Simulation summary

When an O atom (bonded to 1 In, 1 Ga and 1 Zn; 3.41 Å from the defect) at an O vacancy holding two H (charge +2; as one H on metal and a hydroxyl; the missing O was bonded to 2 Ga and 2 Zn; nearest metals Zn at 1.5 Å, Ga at 1.9 Å, Zn at 2.2 Å, Ga at 2.3 Å and Ga at 3.3 Å) in amorphous In-Ga-Zn oxide (In:Ga:Zn = 1:3:2) is calculated with r²SCAN (remark: such values missed their lab check; a learned potential made the glass), the quadrupole coupling C_Q of ¹⁷O is 6.66 MHz and the field-gradient asymmetry η is 0.36.
We ran HSE06 on r2SCAN geometries on an O atom (bonded to 3 Ga; 3.95 Å from the defect) at an O vacancy (charge +2; the missing O was bonded to 2 Ga and 1 Zn; nearest metals Ga at 1.6 Å, Ga at 2.4 Å, Zn at 2.7 Å, Ga at 3.0 Å and Ga at 3.5 Å) in amorphous In-Ga-Zn oxide (In:Ga:Zn = 1:4:1) (remark: such values missed their lab check; a learned potential made the glass; includes a lasting rearrangement of the glass) and found that its quadrupole coupling C_Q of ¹⁷O is 6.09 MHz.